DFT results

| compound | space group | system | theory | remark | Hf-177 isotropic HFCC [MHz] | axial part (A∥ − A_iso)/2 of the ¹⁷⁷Hf hyperfine tensor [MHz] |
|---|---|---|---|---|---|---|
| monoclinic hafnium oxide | P2_1/c | substitutional Sc on the Hf site adjacent to substitutional C on the O site, charge +2, spin 1/2, on the O site with 3 Hf at a mean 2.08 Å, about C1 symmetry, nucleus: Hf with 7 O at 2.07 to 2.21 Å, 2.9 Å from the atom with the most spin | PBEsol on HSE06 geometries | the isotropic part lacks core polarization | 19.9 | 2.33 |